pristine (-111) facet of m-HfO2, C atom (in C2H5; bonded to 2 H and C, and to Hf of the surface) of the adsorbed product of the step GaEt3 → GaEt2* + Et*, adsorption density 0.76 nm⁻² by r2SCAN on r2SCAN+rVV10 geometries (remark: the product may have lower forms) → ground-state Bader charge of C -0.36 e, q_Bader(C) with the core hole (hole charge included) -1.15 e, Bader electron gain ΔN of the adsorbate in response to core ionization (overestimates the transferred charge) 0.29
B on Si's site with added H near the interface of pseudomorphic Si0.75Ge0.25 on Si(001), 3.4 Å into the Si0.75Ge0.25 from interface 1 by HSE (remark: one site in one model; the passivant doesn't stay bonded at the defect; its rebonding leaves an atom further out short of a bond; this method missed its lab check) → 73Ge isotropic hyperfine interaction at the main spin-bearing atom, charge state -1 -114.1 MHz
4H-silicon carbide, H-Si pair (H_i–Si_C), at the k site of the C sublattice, magnetization 0 μB (charge state +1) and 1 μB (charge state 0), metastable geometry in charge state 0 by r²SCAN (remark: one charge is never the lowest (negative U); such values missed their lab check) → lattice relaxation energy in charge state +1, starting from the relaxed structure of charge state 0 0.68 eV, Huang–Rhys factor on the q = +1 potential energy surface, starting from the q = 0 structure 7.6, effective phonon energy ħΩ in charge state +1, along the +1/0 configuration coordinate 86 meV, lattice relaxation energy in charge state 0, starting from the relaxed structure of charge state +1 0.51 eV, Huang–Rhys factor on the q = 0 potential energy surface, starting from the q = +1 structure 7.3, effective phonon energy ħΩ in charge state 0, along the +1/0 configuration coordinate 63 meV
Si(111) with a full monolayer of atomic H in atop positions, ordered monolayer of the alkene C8H3F5 (Si-H* + R-CH=CH2 → Si-CH2CH2R*, R = pentafluorophenyl), 2.61 molecules/nm², 1 per cell by rev-vdW-DF2 → mean molecule–substrate bond count 1 per molecule, C(molecule)–Si(surface) bond length 1.91 Å
amorphous InGaO_x (In/Ga = 1/1), O atom (bonded to 2 In and 1 Ga; 3.61 Å from the defect) at an O vacancy (charge +2; the missing O was bonded to 1 In and 2 Ga; nearest metals Ga at 2.2 Å, Ga at 2.3 Å, In at 2.5 Å, Ga at 2.8 Å and Ga at 3.6 Å) by HSE06 on r2SCAN geometries (remark: such values missed their lab check; a learned potential made the glass) → ¹⁷O C_Q 4.12 MHz
F dopant at the O site of amorphous Ga-Zn-O with cation ratio Ga:Zn = 1:5, averaged over sites, EF = CBM, ½F2 and ½O2 references by HSE (remark: a learned potential made the glass; not checked against measurements) → E^f (q = +1) -0.60 eV
SiCl4* dissociation into SiCl3* and Cl* on Si-terminated Mo3Si(110) with 8.9 preadsorbed O atoms per nm², surface cell area 1.35 nm² by harmonic transition-state theory on r2SCAN+rVV10//rev-vdW-DF2 (remark: the same calculation in rev-vdW-DF2 missed its lab check on clean surfaces' barriers; the layer has a lower arrangement that the search missed; the layer rearranges into a higher form than its reference, and a lower one may exist) → log10 of the rate constant of the forward reaction in s⁻¹ at 200 °C -1.7, log10 of the rate constant of the forward reaction in s⁻¹ at 300 °C 0.7, log10 of the rate constant of the forward reaction in s⁻¹ at 400 °C 2.4, log10 γ (reaction probability per gas-phase collision with the surface, no blocking by the layer, 300 °C) -10.9
reaction [CrO2(OH)2] + C4H6O6 ⇌ [CrO2(C4H5O6)(OH)] + H2O in aqueous solution, ligand, in any protonation state: L-tartrate by PBE0-D3(BJ)/SMD//B3LYP-D4 with no outer waters (remark: not checked against measurements, and ωB97M-V/SMD's mean absolute error on binding constants is 9.3 log units) → logarithmic equilibrium constant log K at 25 °C -1.6
AlN(10-10) with every surface Al capped by one NH2 and every surface N by one H, reaction N-AlMeCl* + H → N-AlCl* + CH4 (ligand's removal by a hydrogen atom; following N-H* + AlMe2Cl → N-AlMeCl* + CH4; the grafted Al is bonded to one N and one NH2 of the surface), 0.93 nm² supercell by r2SCAN+rVV10 (remark: not checked against measurements) → ΔE_ads of the pre-reaction complex (negative when bound) -0.13 eV, E(separated products) − E(separated reactants) -1.27 eV, reaction energy from isolated reactants to adsorbed products (before desorption) -1.44 eV, energy of desorption of the volatile reaction product 0.17 eV
hydroxylated (101) face of α-cristobalite (SiO2) bearing 4.9 Q³ silanols per nm², etch step (*CH2)Si(CH3)3 + HF(g) + H2O(g) → *CH3 + H2O(g) + SiF(CH3)3(g) (HF breaking the last Si-C back bond, with H2O as the proton's relay), 1.63 nm² surface cell by RPBE//r2SCAN+rVV10 (remark: r2SCAN+rVV10 missed its lab check on barriers) → activation energy Ea with respect to the adsorbed reactant state 1.75 eV, transition-state energy minus the sum of the isolated reactant energies 0.91 eV, ΔE‡_rev (adsorbed products → TS) 2.61 eV, overall energy barrier (largest increase from any state to a subsequent one, including desorption) 1.75 eV
subsurface interstitial N under the ferromagnetic Co(0001) surface, the most weakly bound atom of an adsorbed layer of 10.5 N atoms/nm² (5 per cell), with the others left on the surface, most stable site up to 2.15 Å deep by r2SCAN+rVV10 on rescaled rev-vdW-DF2 geometries (remark: the same calculation in rev-vdW-DF2 missed its lab check on pure metals; metastable, as a structure with another adatom moved lies lower) → energy with respect to surface-adsorbed N -0.25 eV
N_O near the a-HfO2/a-InGa3Zn2O8 interface, 1.1 Å deep in the a-HfO2 layer measured from interface 1, bonded to 3 Hf by HSE (remark: one site in one model) → M_tot (spin) for charge state +3 0.00 μB, N–O bond length, the shortest bond of the N atom, in charge state +3 1.424 Å, q_IAO(N), charge state +3 -0.25 e
amorphous In-Ga-Zn oxide (In:Ga:Zn = 3:1:1), Zn atom (bonded to 4 O; 1.96 Å from the defect) at an O vacancy with one H 3.9 Å away (charge +1; as H on metal; the missing O was bonded to 1 In and 3 Zn; the metals nearest to the vacant site are Zn at 2.0 Å, Zn at 2.1 Å, Zn at 2.4 Å, In at 2.5 Å and In at 3.0 Å) by LAK on r2SCAN geometries (remark: such values missed their lab check; a learned potential made the glass) → ⁶⁷Zn quadrupolar coupling constant C_Q 28.0 MHz
polar orthorhombic HfO2 (space group Pca2_1) with 6.25% of the cations replaced by Y and 6.25% by V, zero external stress, single Hf28Y2V2O64 SQS cell, lowest-lying free (unconstrained) switching path found, 32-f.u. cell by r2SCAN+rVV10 (remark: not checked against measurements; the saddle is unconfirmed) → transition-state energy for polarization switching, relative to the initial polar state 15.0 meV per formula unit
zinc-blende indium phosphide [F-43m], Si-P pair (Si_In–P_In), most stable configuration of each charge state by DD-r2SCAN → (2+/+) level relative to the valence band maximum 0.53 eV, ∂(ε(+2/+1) − E_VBM)/∂P -6 meV/GPa, pressure dependence of the (+2/+1) level depth below EC, d(EC − ET)/dP 94 meV/GPa
amorphous Si3N4 with NH2 and NH surface densities of 4.3 and 4.3 nm⁻², etch step (*N)2(*NH)SiF + HF(g) + NH3(g) → (*N)2SiF2 + *NH2 + NH3(g) (HF breaking the Si-N back bond (to *NH), with NH3 as the proton's relay), Si center, neighbors before reaction F (1.61 Å), N (1.70 Å), N (1.78 Å) and N (1.82 Å), scission of the 1.70 Å bond, 1.16 nm² cell by HSE06-D3(BJ)//r2SCAN+rVV10 (remark: not checked against measurements; a proton is already shared or passed in the adsorbed state; one patch of a glass that a learned potential made; one site of one small amorphous model; the surface is metastable, as it has a lower form) → E(slab with both reactants co-adsorbed) − E(slab) − ΣE(isolated molecules) -1.54 eV
clean Ir(111), recoil ejection of Ir from the surface, one trajectory, outermost Ir atom holding 9 Ir-Ir bonds to the surface given 12.25 eV at 25° from the outward surface normal, random unshadowed azimuth, cell area 0.76 nm², T = 0 K by r2SCAN molecular dynamics → instantaneous Ek of Ir in the surface-normal direction at 162.77 fs 1.15 eV, instantaneous Ek of Ir in the surface-normal direction at 217.99 fs 0.49 eV, instantaneous Ek of Ir in the surface-normal direction at 305.66 fs 0.23 eV
HF2⁻-mediated Si–N bond breaking in the Si(OH)3-NHSiH3 cluster model of silicon nitride in water, with 1 more explicit water and 1 M etchant, adduct-forming associative path by DLPNO-CCSD(T)/CBS//B3LYP-D4 plus ωB97M-V/SMD solvation (remark: this method missed its lab check; with so few waters the separated reactants lie too high, so the etchant seems too reactive) → relative free energy of the product complex (PC) at 25 °C, with the sum of the isolated reactants set to zero -24.6 kJ/mol
monoclinic gallium(III) oxide, P replacing O, oxygen site having 4 gallium neighbours, mean distance 2.01 Å, excess of spin-up over spin-down worth 0 μB at charge +5 and 1 μB at charge +4 by r²SCAN (remark: it has rearranged away from the named sites; the same atoms are lower as another defect; one charge is never the lowest (negative U); an unsure charge correction; the host also self-traps holes; from an extrapolated curve; such barriers missed their lab check, and real ones can be far lower) → nonradiative hole capture barrier in the Marcus approximation, charge state +4 before capture 0.00 eV
a-InGaZnO4, reaction In-O + H2S → In-SH + H-O of one molecule with one In-O bond, min. found across such bonds by PBE0-D3(BJ) on r2SCAN+rVV10 geometries (remark: the same calculation in r2SCAN+rVV10 missed its lab check on reaction energies; a learned potential made the glass; the search is unsure in glasses with a metal; the attacked bond doesn't fully break) → reaction energy relative to the gas-phase molecule and the pristine glass (negative = exothermic) -0.60 eV
amorphous In-Zn oxide (In:Zn = 2:1), O atom (bonded to 3 In and 1 Zn; 3.06 Å from the defect) at interstitial H (charge -1; as a hydroxyl; nearest metals Zn at 2.2 Å, In at 2.3 Å, In at 2.4 Å, In at 2.6 Å and Zn at 2.7 Å) by HSE06 on r2SCAN geometries (remark: such values missed their lab check; a learned potential made the glass; it may ionize in a larger cell; metals trap two of the electrons, and in HSE06 such forms are almost never as stable as charge +1; includes a lasting rearrangement of the glass; the sign means little, as η is near 1) → ¹⁷O C_Q 1.88 MHz
wurtzite gallium nitride, S-Be pair (S_N–Be_Ga), charge 0, Cs symmetry, local vibrational mode: the 3rd highest of 5, mostly of atoms other than the defect's Be, in a phonon gap by r²SCAN → fractional contribution to the kinetic energy of the mode from one sulfur atom located 2.14 Å from the defect beryllium 0.72, squared amplitude of the normalised mass-weighted eigenvector on a nearby Ga atom (highest value among 3 such atoms) 0.10, fraction of the mode's kinetic energy on a nearby Ga atom (2nd largest contribution among 3 such atoms) 0.04, mode kinetic energy fraction on the 3rd-largest contributor of 3 nearby Ga atoms 0.04
amorphous mixed oxide of indium, gallium and zinc in the atomic proportions 1:3:2, Zn atom (bonded to 4 O; 3.15 Å from the defect) at an O vacancy (charge +2; the missing O was bonded to 1 In and 2 Ga; nearest metals In at 2.2 Å, Ga at 2.4 Å, Ga at 2.8 Å, Ga at 2.9 Å and Zn at 3.0 Å) by HSE06 on r2SCAN geometries (remark: such values missed their lab check; a learned potential made the glass) → ⁶⁷Zn quadrupolar coupling constant C_Q 14.7 MHz
boron arsenide (BAs) [F-43m], constant hydrostatic P = −2 GPa, (111)[11-2] shear, other σij relaxed, stress and strain referenced to the state under P alone by HSE06 on r2SCAN geometries (remark: on a coarse k-mesh that may miss the band edges) → Eg at σ_max(r2SCAN) 0.00 eV
amorphous GaZnO_x (Ga/Zn = 5/1), Ga atom (bonded to 4 O; 3.66 Å from the defect) at an O vacancy (charge 0; the missing O was bonded to 3 Ga; nearest metals Ga at 1.5 Å, Ga at 1.6 Å, Ga at 2.8 Å, Ga at 3.1 Å and Ga at 3.7 Å) by r²SCAN (remark: not checked against measurements; a learned potential made the glass; with the core hole its sign may differ) → Ga 1s binding energy shift in the initial-state approximation, relative to the Ga mean in the pristine film -0.21 eV, initial-state gallium 1s core-electron binding energy minus that of the same atom without the defect -0.03 eV
wurtzite beryllium oxide [P63mc], La replacing Be, direction-averaged, q = +1, n_def = 1e20 cm⁻³, carrier-phonon scattering not included by PBEsol (partly with r2SCAN force constants) + T-matrix and Boltzmann transport (remark: the same calculation in r2SCAN missed its lab check on dopants that give free carriers; the defect's scattering is probably a little low) → lattice thermal conductivity at 300 K with defect scattering from force-constant changes only 140 W/(m K)
cubic SrTiO3 [Pm-3m], Ca on Sr's site, with the pure elements as reservoirs by r2SCAN with HSE06 band edges (remark: not checked against measurements) → midgap formation energy 0.26 eV, stable charge state q at midgap EF 0.00 e
amorphous mixed oxide of indium, gallium and zinc in the atomic proportions 2:1:1, O atom (bonded to 2 In and 2 Zn at 1.93 to 2.20 Å), non-defective cell, melt-quench realization 8 by LAK on r2SCAN geometries (remark: such values missed their lab check; a learned potential made the glass; the sign means little, as η is near 1) → ¹⁷O C_Q 0.65 MHz
the aqueous cleavage of the Hf-O bond of Hf(OH)3-OZr(OH)3 (a cluster model of doped or mixed HfO2) by H3PO4, 3 further explicit waters, etchant at 1 mol/L, a path on which the metal first binds the new group by PBE0-D3(BJ)/SMD//B3LYP-D4 (remark: this method missed its lab check; the change with temperature is unreliable; the metal has fewer neighbors than in many solids, so may react far more easily than its film; the metal may hold too few waters; ωB97M-V's barriers on metals are below measured ones; forms with a further bridge, which can be much lower, were left out) → log10 of the Eyring rate constant per bond (s⁻¹) at 80 °C and 1 M etchant 4.3, log10 of the Eyring rate constant per bond (s⁻¹) at 160 °C and 1 M etchant 5.9
clean Mo(110), gain peak (mostly the scissor of CH2 bonded to two Mo and O) in the infrared difference spectrum (after less before, reacting groups only, field normal to the surface, 20 cm-1 line width) of the step OMe* → H2C=O* + H* (earlier: OMe is adsorbed alone), cell area 1.1 nm² by r2SCAN+rVV10 (remark: not checked against measurements; the product may have lower forms) → IR intensity gain per cell, expressed as a single line of equal peak height 2.7 km/mol
(Co_MoV_Te) pair in suspended monolayer 2H-MoTe2 by r2SCAN+rVV10 + spin-orbit coupling (remark: such values missed their lab check) → (0/-) level relative to the valence band maximum 0.58 eV, (0/-) level's depth below the conduction band minimum 0.46 eV, CTL (0/-1) w.r.t. vacuum -4.37 eV, (-/2-) level relative to the valence band maximum 1.22 eV, (-/2-) level's depth below the conduction band minimum -0.19 eV, CTL (-1/-2) w.r.t. vacuum -3.72 eV
gaseous FeH, name: iron monohydride by PBE0-D3(BJ)//ωB97X-D3(BJ) → EA_ad 0.82 eV